We ran LDA on InGaAl2O6 [R3] (-1.2% biaxial strain in the (10-10) plane) (remark: doubtful) and found that its hole mass (harmonic mean over directions) is 1.687 m_e. When ScTaO4 [Cmmm, orthorhombic] (on the lattice of AlTaO4) is calculated with WC, the hole mass (harmonic mean over directions) is 1.816 m_e. When InSbNP [P3m1] is calculated with PBE+D3(BJ) (remark: doubtful: the gap is so narrow that the bands may be inverted), the hole mass (harmonic mean over directions) is 0.464 m_e. When Mg3CdZn2O6 [Cm, monoclinic] (-2% biaxial strain in the (001) plane) is calculated with LAK (remark: doubtful), the hole mass (harmonic mean over directions) is 1.167 m_e. We ran PBE+D3(BJ) on Ga2SeS [P-6m2] (-2.4% uniaxial strain along [1-100]) and found that its hole mass (harmonic mean over directions) is 0.309 m_e, its energy relative to the unstrained cell is 4.090 meV/atom and its uniaxial stress, positive in tension is -2.285 GPa. We ran vdW-DF-C09 on WMo3S7Se [P3m1, trigonal] (+2% biaxial strain in the (0001) plane, other dimensions held) (remark: doubtful: the gap is so narrow that the bands may be inverted) and found that its hole mass (harmonic mean over directions) is 0.787 m_e. We ran PBE on Mg4MnO5 [R-3m, rhombohedral] (remark: doubtful) and found that its hole mass (harmonic mean over directions) is 4.591 m_e. We ran revPBE on Cs2VPbBr6 [Fm-3m, cubic] and found that its hole mass (harmonic mean over directions) is 4.870 m_e and its largest spin moment on one atom is 2.908 μB. We ran PBE on Y2InN3 [Immm, orthorhombic] (remark: doubtful) and found that its hole mass (harmonic mean over directions) is 0.630 m_e. We ran PBEsol on Ga3AlIn2N6 [P31m, trigonal] (+1.5% uniaxial strain along [1-100]) and found that its hole mass (harmonic mean over directions) is 0.368 m_e, its energy relative to the unstrained cell is 1.972 meV/atom and its uniaxial stress, positive in tension is 3.371 GPa. When BaAl2HfO6 [P21/m, monoclinic] is calculated with PBEsol, the hole mass (harmonic mean over directions) is 1.399 m_e. We ran LDA on ScZnGaO4 [R3m, rhombohedral] (remark: doubtful) and found that its hole mass (harmonic mean over directions) is 1.286 m_e. When Pb2HfTiO6 [R3m] is calculated with r²SCAN, the hole mass (harmonic mean over directions) is 0.653 m_e. When cubic SrF2 [Fm-3m] (+0.5% biaxial strain in the (001) plane) is calculated with PBE+D3(BJ) (remark: doubtful), the hole mass (harmonic mean over directions) is 2.260 m_e. We ran rev-vdW-DF2 on PtBrCl [Cc, monoclinic] (+0.5% biaxial strain in the (010) plane) (remark: doubtful) and found that its hole mass (harmonic mean over directions) is 1.721 m_e. When ScPS4 [I-4, tetragonal] is calculated with TPSS, the hole mass (harmonic mean over directions) is 1.528 m_e.